Calculated properties

Crystal  Case  Functional  Remark  Result
a-InGaZnO4 at a low density of 5.24 g/cm³  Zn atom (bonded to 3 O; 2.37 Å from the defect) at an O vacancy (charge +2; the missing O was bonded to 1 In and 3 Zn; nearest metals In at 2.2 Å, Zn at 2.3 Å, Zn at 2.4 Å, Zn at 2.5 Å and Ga at 3.6 Å)  LAK on r²SCAN geometries  such values missed their lab check; a learned potential made the glass; includes a lasting rearrangement of the glass  zinc-67 quadrupolar coupling C_Q 53.8 MHz
methyl-terminated amorphous SiO2 with residual OH (2.8 Si-CH3 and 1.4 OH per nm²), a model of SiOCH  reaction O-[C4H12NSi]* + RuCp2 → O-Ru(C5H5)* + [C4H12NSi]C5H5 (RuCp2 = bis(cyclopentadienyl)ruthenium) at a full inhibitor layer of bis(dimethylamino)dimethylsilane (bound by SiMe2(NMe2)2 + H* → SiC4H12N* + C2H7N; 0.7 per nm²), at a gas pressure of 10 Pa, in a 1.45 nm² simulation cell  transition-state theory on HSE06-D3(BJ)//r²SCAN+rVV10  not checked against measurements; a higher saddle may lie on the way; one patch of a glass that a learned potential made; the slab may have a lower form; with estimated vibrations  log10[k(250 °C)/s⁻¹] for the adsorbed precursor state reacting -24.9